Calculated properties

| crystal | space group | case | functional | remark | result |
|---|---|---|---|---|---|
| hR24-WB3 | - | point defect Al_{B}, on 1 of 24 sublattice sites | rMS-RPBEl | - | density of states within about 0.4 eV of the Fermi energy 0.106 states/eV per atom |
| Sn2MnTe4 | C2/m | (110) surface, 11.7 Å film | HSEsol | - | density of states within about 0.2 eV of the Fermi energy 0.365 states/eV per atom; spin polarization near EF -1.18 %; maximum atom-resolved spin moment 4.343 Bohr magnetons |
| CaAg2Ga2 | P4/nmm | (100) surface, 6.4 Å film | r2SCAN | - | electron work function 3.70 eV |
| Ni2TiHf2 | Immm | (001) facet, slab thickness = 4.2 Å | HSE06 | - | density of states within about 0.2 eV of the Fermi energy 0.750 states/eV per atom |
| Zn2Ni3Zr | P-3m1 | (10-10) facet, slab thickness = 10.8 Å | HSEsol | doubtful: it includes the strain energy of another functional's geometry | specific surface energy 2.06 J/m2 |
| V3NbTe8 | R-3m | two-dimensional crystal, number of layers: 2 | r²SCAN+rVV10 | - | cleavage energy Ecl 0.24 J/m2 |
| AlCdSbTe | R3m | point defect Bi_{Te}, on 1 of 7 sublattice sites | HSE06 | doubtful | net magnetic moment of the simulation cell (spin only) 0.500 Bohr magnetons; maximum atom-resolved spin moment 0.133 Bohr magnetons |
| AlB2AsPSb | Cm | - | r2SCAN | - | E_f -0.01 eV per atom |
| Bi2Se3 | P21/m | (100) facet, slab thickness = 14.4 Å | WC | - | valence band maximum below the vacuum level 5.59 eV |
| CuPd2Pt | Cmcm | - | r²SCAN-L | doubtful: it includes the strain energy of another functional's geometry | E_f -0.05 eV per atom |
| InAg2Se2S | Cc | - | PET-OMat-S (machine-learned potential) | - | volume per atom 26.8 Å^3/atom |
| Hg4MgTe5 | Cm | - | r2SCAN | - | length of lattice vector a 15.36 Å; lattice parameter b 4.650 Å; lattice parameter c 11.33 Å |
| SnRh2BaAs | I4mm | point defect P_{As}, on 1 of 5 sublattice sites | PBEsol | - | density of states within about 0.4 eV of the Fermi energy 0.485 states/eV per atom |
| SrCu3Ge2 | C2/m | (100) surface, 21.3 Å film | r²SCAN+D3(BJ)+SOC | - | density of states within about 0.2 eV of the Fermi energy 0.443 states/eV per atom |
| GaCa5Ge2 | I4/mcm | point defect Sb_{Ge}, on 1 of 8 sublattice sites | PBEsol+D3(BJ) | - | density of states within about 0.4 eV of the Fermi energy 0.606 states/eV per atom |
| chalcopyrite InAgS2 | - | vanadium dopant on an Ag site, doped with 25% vanadium | PBEsol | doubtful: the moment doesn't fit the electron count, so bands are partly filled on this k-mesh | net magnetic moment of the simulation cell (spin only) 2.332 Bohr magnetons; maximum atom-resolved spin moment 1.693 Bohr magnetons |
| Li3K2Br5 | C2/m | (010) facet, slab thickness = 8.4 Å | SCAN+rVV10 | doubtful: it includes the strain energy of another functional's geometry | specific surface energy 0.29 J/m2 |
| Au8Pd | I4/mmm | (110) facet, slab thickness = 12.2 Å | PET-MAD-S 1.6 (machine-learned potential) | - | specific surface energy 1.08 J/m2 |
| BiGaTe2 | R-3m | (10-10) facet, slab thickness = 6.3 Å | PBEsol | - | electron work function 4.35 eV |
| AlRu2W | P4/mmm | - | PET-OMat-S (machine-learned potential) | - | lowest zone-center optical phonon frequency (negative if imaginary) 164.1 1/cm |
| VO | P4/nmm | point defect H_{i}^×, 32-site supercell | PBEsol+DMFT | doubtful: the cells may differ in a second way, such as a distortion that only some of them made, so their differences needn't come from the stated change | maximum long-time d-shell magnetic moment in the paramagnetic phase 0.698 Bohr magnetons; maximum instantaneous local moment of a d shell 1.820 Bohr magnetons |
| In2GeTe | I-42d | point defect Sn_{Ge}, on 1 of 8 sublattice sites | PBE0 | - | calculated largest energy gap near the Fermi level 0.939 eV; calculated electronic gap between occupied and empty levels 0.939 eV |
| RhCo2Ni3Al6 | Amm2 | Ga substituting for Co (site 2 of 2), 1 in 4 | HSE06 | - | density of states within about 0.4 eV of the Fermi energy 0.249 states/eV per atom; spin polarization near EF -5.01 %; net magnetic moment of the simulation cell (spin only) 4.115 Bohr magnetons; maximum atom-resolved spin moment 1.571 Bohr magnetons |
| Ga4In4As3Sb5 | Pmm2 | point defect As_{i}^×, supercell size: 32 atoms, reference: pure elements | WC | doubtful: it includes the strain energy of another functional's geometry | ΔEf 2.07 eV |
| WAs2 | C2/m | point defect Nb_{W}, on 1 of 12 sublattice sites | PBEsol | - | density of states within about 0.4 eV of the Fermi energy 0.408 states/eV per atom |
| Al3Cu2NiY3 | P31m | point defect Cu_{i}^×, 27-site supercell | v2-sregTM | - | density of states within about 0.4 eV of the Fermi energy 0.626 states/eV per atom |
| RhMo4V5 | P4/mmm | - | r²SCAN+rVV10 | - | density of states within about 0.2 eV of the Fermi energy 0.725 states/eV per atom |
| Al4CuAg5 | Pm | - | BEEF-vdW | - | density of states within about 0.4 eV of the Fermi energy 0.244 states/eV per atom |
| NbNi | P4/mmm | (110) surface, 7.6 Å film | HSE06 | - | density of states within about 0.2 eV of the Fermi energy 0.953 states/eV per atom |
| Ga3In4P6As | R3m | point defect B_{Ga} (site 1 of 3), on 1 of 9 sublattice sites | PBEsol | doubtful: it relaxed to a cell whose proportions differ from the given one's by over 8% | calculated electronic gap between occupied and empty levels 0.021 eV |
| AuNb5 | Cmmm | (100) facet, slab thickness = 9.2 Å | PBEsol | - | density of states within about 0.2 eV of the Fermi energy 1.150 states/eV per atom |
| CoPt2 | I4/mmm | (100) surface, 6.7 Å film | r2SCAN | - | net magnetic moment μ 1.00 Bohr magnetons per atom |